{"compound": "ordered Cs0.5Rb0.5Cl4", "space_group": "Pc", "system": "biaxially strained by +1.5% in the (100) plane, cell otherwise fixed", "method": "MACE-MPA-0 (machine-learned potential)", "energy relative to the unstrained cell [meV/atom]": 0.735, "mean in-plane stress, positive in tension [GPa]": 0.212}
{"compound": "In3PSb2", "space_group": "I-4m2", "system": "+1.5% biaxial strain in the (001) plane", "method": "PBE+D3(BJ)", "energy relative to the unstrained cell [meV/atom]": 2.717, "mean in-plane stress, positive in tension [GPa]": 0.887}
{"compound": "B1 LiH", "system": "under +5.4% shear between [110] and [001]", "method": "DFT-PBE", "energy relative to the unstrained cell [meV/atom]": 3.560, "shear stress [GPa]": 2.618}
{"compound": "ordered Ge0.375Si0.625", "space_group": "Cm", "system": "uniaxial strain ε = +2% along [100]", "method": "GFN1-xTB (tight binding)", "energy relative to the unstrained cell [meV/atom]": 3.309, "uniaxial stress, positive in tension [GPa]": 2.332}
{"compound": "BaSrZr2O6", "space_group": "P4/mmm", "system": "+1.5% biaxial strain in the (001) plane", "method": "DFT-PBE", "energy relative to the unstrained cell [meV/atom]": 6.364, "mean in-plane stress, positive in tension [GPa]": 4.689}
{"compound": "Li2NaH3", "space_group": "P-3m1", "system": "uniaxial strain ε = +1% along [11-20]", "method": "DFT-PBEsol", "energy relative to the unstrained cell [meV/atom]": 0.197, "uniaxial stress, positive in tension [GPa]": 0.652}
{"compound": "SrCu4As2", "space_group": "R-3m", "system": "-2% biaxial strain in the (0001) plane", "method": "MACE-MPA-0 (machine-learned potential)", "energy relative to the unstrained cell [meV/atom]": 8.562, "mean in-plane stress, positive in tension [GPa]": -4.107}
{"compound": "AuIn2Sn2Sb", "space_group": "R3m", "system": "+2.4% biaxial strain in the (0001) plane", "method": "rev-vdW-DF2", "remark": "doubtful", "energy relative to the unstrained cell [meV/atom]": 3.832}
{"compound": "alpha-cristobalite SiO2", "space_group": "P4_12_12", "system": "biaxially strained by +2% in the (100) plane, cell otherwise fixed", "method": "DFT-PBEsol", "energy relative to the unstrained cell [meV/atom]": 0.802, "mean in-plane stress, positive in tension [GPa]": 0.737}
{"compound": "Cu2AgPd", "space_group": "P4/mmm", "system": "biaxially strained by +1.5% in the (001) plane, cell otherwise fixed", "method": "SevenNet-0 (machine-learned potential)", "energy relative to the unstrained cell [meV/atom]": 5.251, "mean in-plane stress, positive in tension [GPa]": 3.764}
{"compound": "CdZnTe2", "space_group": "R3m", "system": "+2% biaxial strain in the (0001) plane", "method": "bond-order (force field)", "energy relative to the unstrained cell [meV/atom]": 6.682, "mean in-plane stress, positive in tension [GPa]": 1.683}
{"compound": "MgZnO2", "space_group": "R3m", "system": "+0.8% biaxial strain in the (0001) plane", "method": "DFT-PBEsol", "energy relative to the unstrained cell [meV/atom]": 1.071, "mean in-plane stress, positive in tension [GPa]": 2.010}